Calculated properties

According to rev-vdW-DF2, the band of the Si-O stretch of OH bonded to Si (mixed with the bend of OH bonded to Si; motion of the slab's own bonds; the higher in wavenumber of 2 such; one mode per cell) at the reacting site after the step O-H* + O-MoCl4* → (O)2MoCl3* + HCl (earlier: MoCl5 binds at O-H and loses Cl as HCl) on amorphous SiO2 with 4.1 OH/nm² (slab model with a cell area of 1.5 nm²) (remark: such values missed their lab check in r2SCAN+rVV10; one small patch, and a learned potential made the glass; another conformer than in r2SCAN+rVV10; the product may have lower forms) has a harmonic frequency ω of 1042 cm⁻¹.